{"compound": "FeCoNi2", "space_group": "I4/mmm, No. 139", "method": "DFT-r2SCAN", "bulk modulus B0 [GPa]": 209}
{"compound": "Mg4Al2Te7", "space_group": "Cc, No. 9", "method": "DFT-r2SCAN", "net magnetic moment μ [μB/atom]": 0.0}
{"compound": "Sc3Ru4In", "space_group": "Im-3m, No. 229", "system": "gap: HSE06, wavelength: 365, period: 100, width: 30, height: 150", "method": "r2SCAN, with independent particles", "n_film(365 nm)": 3.55, "film k at 365 nm": 2.61}
{"compound": "GeSb2Se4", "space_group": "R3m", "method": "DFT-HSE06", "calculated direct band gap [eV]": 0.32}
{"compound": "BiSn4PTe4", "space_group": "R3m, No. 160", "method": "DFT-HSE06", "calculated electronic band gap [eV]": 0.0}
{"compound": "Cu2Te", "space_group": "C2/m", "method": "DFT-r2SCAN", "bulk modulus B0 [GPa]": 28}
{"compound": "PbSn2O6", "space_group": "P321, No. 150", "system": "(03-32)-oriented surface", "method": "DFT-r2SCAN", "specific surface energy [J m⁻²]": 1.3}
{"compound": "Bi3Po2Te2", "space_group": "R-3m", "system": "(0001) surface", "method": "r2SCAN+D4", "specific surface energy [J m⁻²]": 0.2}
{"compound": "MgBe2H6", "space_group": "P-31m, No. 162", "method": "DFT-HSE06", "calculated electronic band gap [eV]": 4.1}
{"compound": "Sc7As3Se6", "space_group": "P4/mmm, No. 123", "method": "DFT-r2SCAN", "cell volume per atom [Å³ per atom]": 23}
{"compound": "AlMoO3", "space_group": "R3c, No. 161", "method": "r2SCAN+U", "calculated density [g/cm^3]": 5.53, "formation energy with respect to competing phases [meV atom⁻¹]": 94}
{"compound": "Ti5CuBi3", "space_group": "P6_3/mcm, No. 193", "method": "the Boltzmann equation for a metal (r2SCAN, scaled by Ziman's formula, with PBEsol's spin-orbit correction)", "electrical resistivity due to phonon scattering at 77 K in the Ziman approximation, using r2SCAN with any correction for spin-orbit interaction [μΩ-cm]": 10.06}
{"compound": "CdBi3", "space_group": "Pm-3m, No. 221", "method": "r2SCAN+rVV10", "cell volume per atom [Å³ per atom]": 29}
{"compound": "Sr2AgSc2Ge2VO12", "space_group": "Ibca, No. 73", "method": "DFT-r2SCAN", "calculated electronic band gap [eV]": 1.9}
{"compound": "CsHgGaTe3", "space_group": "C2/c, No. 15", "system": "temperature: 300", "method": "r2SCAN+rVV10", "lattice thermal conductivity along the c axis at 300 K (BTE, r2SCAN) [W/m·K]": 0.19}
{"compound": "Ta2H3", "space_group": "R-3c, No. 167", "system": "(10-11)-oriented surface", "method": "DFT-r2SCAN", "E_vac − EF [eV]": 4.2}
{"compound": "rutile tantalum dioxide", "method": "G0W0 from r2SCAN", "band narrowing at EF from r2SCAN to G0W0 [%]": 0.00, "G0W0 occupied bandwidth (r2SCAN starting point) [eV]": 1.98, "quasiparticle renormalization factor Z at EF from G₀W₀ on top of r²SCAN": 0.65}
{"compound": "LiPdGa", "space_group": "P-3m1", "method": "DFT-r2SCAN", "cell volume per atom [Å³ per atom]": 14}
{"compound": "Sr2GeB2O7", "space_group": "P-42_1m, No. 113", "method": "DFT-r2SCAN", "calculated direct band gap [eV]": 4.87}
{"compound": "MgSi2P2Cl2", "space_group": "R-3m, No. 166", "method": "r2SCAN+rVV10", "cell volume per atom [Å³ per atom]": 21}
{"compound": "WMoS4", "space_group": "R-3m, No. 166", "system": "temperature: 300", "method": "Boltzmann equation in r2SCAN+rVV10", "mean κ_lat at T = 300 K obtained by solving the phonon Boltzmann equation with r2SCAN force constants [W/m·K]": 101.23, "mean fractional phonon linewidth ⟨Γ/ω⟩ at T = 300 K from vdW-corrected r²SCAN [%]": 0.2, "ratio of coherence conductivity κc to total lattice thermal conductivity κL at 300 K (BTE with the r2SCAN functional) [%]": 0.08}
{"compound": "ZnTaNbO6", "space_group": "P2_12_12, No. 18", "method": "DFT-HSE06", "calculated electronic band gap [eV]": 5.2}
{"compound": "NaMn2Te3", "space_group": "P-3m1, No. 164", "method": "DFT-r2SCAN", "enthalpy of formation [eV/atom]": -0.7}
{"compound": "Hf3Ti", "space_group": "P-6m2", "method": "DFT-r2SCAN", "cell volume per atom [Å³ per atom]": 21}
{"compound": "beryllium perrhenate", "space_group": "P-3m1, No. 164", "method": "DFT-HSE06", "calculated electronic band gap [eV]": 5.0}
{"compound": "Rh3AgIn4", "space_group": "Im-3m", "method": "r2SCAN+rVV10", "bulk modulus B0 [GPa]": 156}
{"compound": "Mg4RhPt6As6", "space_group": "Im-3m, No. 229", "method": "DFT-r2SCAN", "calculated density [g/cm^3]": 10.72, "formation energy with respect to competing phases [meV atom⁻¹]": 186, "energy of cohesion [eV/atom]": 4.29, "total density of states (TDOS) at EF [per eV per atom]": 0.30}
{"compound": "Sn3TeSe2", "space_group": "P2_1/c, No. 14", "system": "temperature: 600, bands: hse06, carriers: electrons, doping: 19", "method": "AMSET without the carriers' screening of phonons (r2SCAN's bands fitted to HSE06's, with spin-orbit coupling)", "polar optical phonon scattering rate of electrons in the pure crystal at 600 K [per ps]": 68.2, "thermoelectric power from AMSET for 10¹⁹ electrons/cm³ at 600 K [μV K⁻¹]": -357}
{"compound": "AuSi2P3", "space_group": "Cmc2_1, No. 36", "method": "HSEsol, of the electrons alone, at long wavelengths", "birefringence Δn": 0.117, "optical refractive index": 3.593}
{"compound": "Pb2BiSn2PTe4", "space_group": "Cm, No. 8", "method": "DFT-r2SCAN", "bulk modulus B0 [GPa]": 31}
{"compound": "TmOs2Si2", "space_group": "I4/mmm, No. 139", "method": "DFT-r2SCAN", "electrical resistivity at 300 K [μΩ-cm]": 20}
{"compound": "ZnB2Se4", "space_group": "Pc, No. 7", "system": "(100)-oriented surface", "method": "r2SCAN+rVV10", "remark": "may be polar", "specific surface energy [J m⁻²]": 0.6}